Computed values

crystal; space group; case; functional; remark; result
Ag4CaSb; F-43m, #216; -; DFT-r2SCAN; -; "a-axis lattice constant 7.959 Å; calculated density 7.817 g/cc; nearest-neighbor distance averaged over all atoms 2.968 Å; mean bond length at the Sb site for 16-fold coordination 3.337 Å"
AlIn3N4; Pmm2, #25; neutral Li interstitial, 32 atoms per supercell, pure elements as reference; DFT-r2SCAN; doubtful; defect formation enthalpy ΔHf 0.03 eV